Simulation summary

Crystal & Symmetry & Case & Functional & Remark & Result \\
\hline
TiN(111), with a full layer of NH in the places of the next N & - & reaction N-TiCl3* + NH3 → N-TiCl2(NH2)* + HCl (co-reactant's ligand exchange; following N-H* + TiCl4 → N-TiCl3* + HCl; the grafted Ti is bonded to one N and two NH of the surface), surface cell area 0.93 nm² & transition-state theory on r2SCAN+rVV10 & this method missed its lab check on barriers; a lower path may exist; the products lie above the transition state & log rate (base 10, s⁻¹ per free site) with the gas at 1 Torr as the initial state, at 100 °C -8.3; log rate (base 10, s⁻¹ per free site) with the gas at 1 Torr as the initial state, at 200 °C -5.9; log rate (base 10, s⁻¹ per free site) with the gas at 1 Torr as the initial state, at 300 °C -4.3; log rate (base 10, s⁻¹ per free site) with the gas at 1 Torr as the initial state, at 400 °C -3.1; log10[k(100 °C)/s⁻¹], starting from the adsorbed state -6.9; log10[k(200 °C)/s⁻¹], starting from the adsorbed state -2.7 \\
TiO2:Al,F (rutile, 1 Al_Ti + 1 F_O in 8 f.u.) & - & energetically preferred among sampled configurations, (110) thin film coherent with MoO2, P1 structure, axes a ≤ b of the rutile parent cell & LDA & not checked against measurements; the cell is polar, so this may be a frozen ferroelectric's response; undoped rutile TiO2 comes out much too soft; includes local shifts around the defects & formal-charge ionic polarization 10.3 μC cm⁻² \\
(100) HfF4 & - & reaction Hf* + 4 F* + 3 Al(CH3)3(g) → Hf vacancy + HfF(CH3)3(g) + 3 AlF(CH3)2(g) at a top Hf atom (originally bonded to 6 F), surface unit cell of 1.52 nm² & rev-vdW-DF2//r2SCAN+rVV10 & r2SCAN+rVV10 missed its lab check on which materials etch & ΔE_overall per atom removed 3.44 eV \\
indium antimonide & F-43m & antiphase boundary with (110) as its boundary plane, after in-plane translation away from the ideal configuration, under 2% in-plane biaxial compression & r2SCAN & not checked against measurements & planar fault energy 238 mJ/m² \\
BaZn5 & Cmcm & crystal structure from r²SCAN, lattice constants ordered c < b < a & LAK + Boltzmann transport with a constant mean free path & not checked against measurements & [ρ(B) − ρ(0)]/ρ(0) (orbital, B ⊥ J, mean of three axes, Bλ = 100 T nm) 3.7 %; [ρ(B) − ρ(0)]/ρ(0) (orbital, B ⊥ J, mean of three axes, Bλ = 1000 T nm) 74 %; longitudinal orbital MR (three-axis average, field × mean free path = 100 T nm) 1.3 %; longitudinal orbital MR (three-axis average, field × mean free path = 1000 T nm) 22 % \\
the gas-phase reaction Ru(tmm)(CO)2 + Si(NH2)(OSiH3)3 → RuH(NHSi(OSiH3)3)(tmm)(CO)2 & - & second reactant: a molecular model of an amino group on oxide; surface modeled: silicon oxynitride; tmm: trimethylenemethane & r2SCAN-D4//ωB97X-D3(BJ) & not checked against measurements; the saddle lies below the product & ΔH‡(298 K) relative to separated reactants on the singlet surface 55.4 kJ mol⁻¹ \\
reaction Ir(MeCp)(chd)* + O* → Ir(cyclo[CH2CHCHCHCHCH])(MeCp)* + OH* on Ir(111) & - & chd: 1,3-cyclohexadiene & rev-vdW-DF2 & - & C-H bond length in the transition state (breaking bond) 1.43 Å; dTS(H-O), forming bond 1.17 Å; abs(ν_imag) at the TS, rigid slab 1128 cm-1; q_ads(TS), net Bader charge -0.09 e; zero-point energy contribution to the forward activation barrier -0.11 eV \\
hydroxylated anatase TiO2(001), with 4.7 terminal OH per nm² & - & etch step HF(g) → F (on 1 Ti) + H (on 1 O) (HF splitting its H-F bond, starting over Ti and O), 1.28 nm² cell & rev-vdW-DF2//r2SCAN+rVV10 & not checked against measurements & ΔE_ads before reaction (negative if bound) -0.28 eV; reaction energy referenced to the separated reactants -0.44 eV \\